First-principles data

r²SCAN+rVV10 predicts that the reaction Ta-N + H2S → Ta-SH + H-N of one molecule with one Ta-N bond in Ta3N5 in the amorphous state (at one 1.94 Å Ta–N bond chosen for a low-energy product, with the attacked Ta bonded to 5 N and the leaving N bonded to 3 Ta at 100° and 102° to the bond, in the product) (remark: a learned potential made the glass; other bonds change too; the molecule falls apart with no barrier; the attacked bond doesn't fully break) has a Bader atomic charge Q of the attacked tantalum centre of 2.61 e, a Bader charge q(N) of the leaving atom of -1.48 e, a Bader charge of the sulfur from the molecule of -0.57 e and an atoms-in-molecules (AIM) net charge of the transferred hydrogen of 0.45 e.

optB88-vdW//rev-vdW-DF2 predicts that the surface reaction CHCCH_ads → CHCC_ads + H_ads on RuAl(110), Al/Ru termination (remark: not checked against measurements) has a ΔE of reaction with adsorbates at infinite separation of -0.26 eV.

r²SCAN+rVV10 predicts that the band of the rock of CH2 bonded to C and Ru (mixed with the rock of CH3 bonded to C; C-C stretch of CH3 bonded to C; the higher in wavenumber of 2 such; one mode per cell) at the reacting site after the step Ru(dmbd)(CO)3 → Ru(dmbd)(CO)2* + CO* (dmbd = 2,3-dimethylbutadiene) on Al(111) (clean) (simulation cell of 1.1 nm²) (remark: such values missed their lab check in r2SCAN+rVV10; the product may have lower forms) has a harm. freq. of 1204 cm-1.

r²SCAN on HSE06 geometries predicts that the Ge_Al–Ca_Al center in α-aluminium oxide (space group R-3c) (charge +1, spin 1/2, about C1 symmetry, nucleus: Al with 6 O at 1.80 to 2.01 Å, 1.99 Å from the atom with the most spin) (remark: the sign means little, as η is near 1) has a ²⁷Al nuclear quadrupole coupling constant (NQCC) of -3.84 MHz.

LAK on r²SCAN geometries predicts that an O atom (bonded to 3 In and 1 Ga; 2.52 Å from the defect) at interstitial H (charge -1; as H on metal; nearest metals Ga at 1.7 Å, In at 2.1 Å, In at 2.1 Å, In at 2.9 Å and Ga at 3.2 Å) in a-InGaZnO (In:Ga:Zn = 3:2:1) (remark: such values missed their lab check; a learned potential made the glass; usually not the lowest form at this charge) has a ¹⁷O quadrupolar coupling constant C_Q of 2.20 MHz.

r2SCAN gives the Li_Ga–F_N center in α-gallium(III) nitride (in the q = 0 charge state) (remark: such values missed their lab check, which had only other elements) a Ga 2p binding energy shift relative to defect-free bulk in the initial-state approximation (single atom 2.6 Å from the defect centre) of 0.86 eV, an initial-state chemical shift of the Ga 2p binding energy with respect to the defect-free host, averaged over 2 atoms located 2.7 Å from the center of the defect of 0.86 eV, an initial-state chemical shift of the Ga 2p binding energy with respect to the defect-free host, averaged over 2 atoms located 3.8 Å from the center of the defect of -0.37 eV and an initial-state chemical shift of the Ga 2p binding energy with respect to the defect-free host, averaged over 2 atoms located 4.0 Å from the center of the defect of -0.39 eV.

rev-vdW-DF2 gives cyclo[CCH2CH2CHCHCH2CH2CH] adsorbed on Ir (111) pre-dosed with 3.9 N per nm² (A = 1.03 nm²) (remark: the layer rearranges into a higher form than its reference, and a lower one may exist) a net Bader charge of the adsorbate of -0.17 e, a ΔWF on adsorption of -1.17 eV and a top harmonic vibrational frequency of the adsorbed species of 2986 cm-1.

transition-state theory on RPBE predicts that a single sulfur atom on the (0001) face of zirconium (remark: the same calculation in r2SCAN+rVV10 missed its lab check on barriers; the program warned about an electronic state; the slab's magnetism may be an artefact; the prefactor is assumed, and may be tenfold off; only a scale, as the barrier is under 3 kT) has a hop frequency per pathway in the easiest direction at 400 °C of 7.5e+11 s⁻¹.

PBEsol ΔSCF on r²SCAN geometries gives La on Hf's site next to a vacancy of O in HfZrO4 (space group Pc) (polar orthorhombic phase, Hf and Zr in alternate (001) planes, charge -1, on the O site with 2 Hf at 2.04 to 2.13 Å and 1 Zr at 2.17 Å, atom: Zr with 6 O at 2.06 to 2.30 Å, 2.2 Å from the defect) (remark: such values missed their lab check, which had only other elements) a Zr 3d core-level shift relative to the perfect crystal of -1.26 eV.

ωB97X-D3(BJ) predicts that the reactant complex of the gas-phase ligand exchange Sb(N(CH3)2)3 + AlH3 → SbH(N(CH3)2)2 + AlH2(N(CH3)2) (singlet) has an antimony–nitrogen distance for the bond that the reaction cleaves of 2.14 Å, a Mayer bond order of the Sb–N bond broken in the reaction of 0.63, an aluminum–hydrogen distance for the bond that the reaction cleaves of 1.62 Å, a Mayer bond order of the Al–H bond broken in the reaction of 0.87, a distance between the Sb and H atoms that become bonded in the reaction of 2.78 Å and a Sb-H MBO (bond formed on reaction) of 0.09.

HSE06 gives Be_Hf in m-hafnium dioxide (charge -1, spin 1/2, about C1 symmetry, nucleus: O with 3 Hf at 2.05 to 2.10 Å, 2.83 Å from the atom with the most spin) (remark: this charge is never the stable one) an isotropic ¹⁷O hyperfine constant A_iso of -3.98 MHz, a uniaxial hyperfine constant b of the oxygen-17 nucleus (A∥ = a + 2b) of -2.38 MHz, an electric quadrupole interaction constant eQV_zz/h of O-17 of 0.87 MHz, an EFG asymmetry parameter η of 0.81, a spin density integrated over the atom's Voronoi cell of 0.011 electrons and a spin-up minus spin-down s occupation in the atom's PAW sphere of 0.001 electrons.

PBEsol ΔSCF on r²SCAN+rVV10 geometries predicts that an F atom (bonded to 3 La of the surface) of reacted SF6 (split into F4S (on La) and 2 × F (on La)) on clean hexagonal La2O3(0001) (at a coverage of 0.83/nm²) (remark: its lab check passed, but had no case like this; other products may be lower; a little less sure, as it converged slowly) has a F 1s core-level binding energy (CLBE, from the surface's pre-adsorption vacuum level, aligned to one measured peak) of 688.20 eV.

r²SCAN+rVV10//rev-vdW-DF2 gives the reaction CH* → C* + H* on Al-terminated Ni2Al3(10-11) (remark: not checked against measurements) a ΔE of reaction with adsorbates at infinite separation of 0.58 eV.

PBE0-D3(BJ)/SMD//B3LYP-D4 gives the reaction of InCl2(H2O)–NHIn(OH)2(H2O) (model compound for InN) with HF and the H3O⁺ ion that cleaves the In–N linkage in water (via initial addition of the incoming ligand to the metal, 1 M etchant as a preformed complex, 3 added explicit waters) (remark: this method missed its lab check; the metal has fewer neighbors than in many solids, so may react far more easily than its film; the metal may hold too few waters; ωB97M-V's barriers on metals are below measured ones; forms with a further bridge, which can be much lower, were left out) a free energy of activation ΔG_act (25 °C, max. rise from reactants or any prior minimum) of 68.7 kJ/mol and a log10 of the per-bond transition state theory rate in s⁻¹ at 25 °C with 1 M preformed etchant complex of 0.8.

HSE06 at r²SCAN's lattice gives the P_Si–La_Hf center in hafnium orthosilicate (space group I4_1/amd) (charge -2, C1 symmetry, atom: the defect's P, with 3 O and 1 Si as neighbours) a highest local vibrational mode (LVM) frequency with only this atom allowed to move of 755 cm-1.

HSE06 gives wurtzite GaN with Zn on 12.5% of the cation sites and Ge on 12.5% of the cation sites (stress-free, one quasi-random Ga36Zn6Ge6N48 cell, single domain) (remark: the same calculation in r2SCAN+rVV10 missed its lab check) a d33 of 2.5 pm/V, a d31 of -1.3 pm/V, a d15 of -3.0 pm/V and a clamped-film piezoelectric coefficient d33,f along c of 1.83 pm/V.